DFT results

thortveitite-type In2Ge2O7 | AFQMC on cohesion (with the RPA's size correction) | cohesive energy by AFQMC: 4.833 eV per atom | share of the cohesive energy that comes from correlation: 41 %
CoSn3 (I4_1/acd) | r²SCAN | shear modulus: 47 GPa | Young's modulus: 109 GPa; vs measured: CoSn3 (phase not stated): Young's modulus = 98 GPa
AlSb2S4Br (C2/m) | r²SCAN+rVV10 | density: 4.31 g/cm³ | energy above competing phases: 28 meV/atom | cohesive energy: 3.56 eV/atom
TeF6 (R-3) | r²SCAN+rVV10 | shear modulus: 8 GPa | Young's modulus: 21 GPa
Co3In2O8 (C2/m) | r²SCAN+DMFT at 600 K with a fixed double counting | magnetic ions' share of the states at the poorer edge of the gap by DMFT, taken as 0 if there is no gap or a wide band sets it: 0.00 %
W3CrB3 (Cmcm) | r²SCAN | net magnetic moment: 0.00 μB/atom
Na2LiMg(CO3)(PO4) (P2_1/m) | r²SCAN+U | formation energy: -2.42 eV/atom
ScMn2B2 (I4/mmm) | r²SCAN | net magnetic moment: 0.00 μB/atom
SrCa3O4 (Pm-3m) | diffusion Monte Carlo on cohesion (with LDA's fixed nodes) | cohesive energy by diffusion Monte Carlo: 5.39 eV per atom
Al5Sb3Te3 (Pmm2) | r²SCAN | bulk modulus: 39 GPa
Cu2SnTe2S (Cmc21), (010) surface | r²SCAN | work function: 4.93 eV
CaFe5As3 (P21/m) | r²SCAN+DMFT at 600 K with a fixed double counting | magnetic ions' share of the states at the poorer edge of the gap by DMFT, taken as 0 if there is no gap or a wide band sets it: 0.00 %
Cu(CO3)(OH) (P6_3/m) | r²SCAN+rVV10 | shear modulus: 15 GPa | Young's modulus: 36 GPa
C2H6S2 (P2_1/c) | evGW0 | theoretical band gap: 6.65 eV
Ti2FeRh5B2 (P4/mbm) | r²SCAN | formation energy: -0.65 eV/atom
Hf2ZrN4 (Cmcm) | r²SCAN+rVV10 | density: 10.05 g/cm³ | energy above competing phases: -9 meV/atom | cohesive energy: 7.44 eV/atom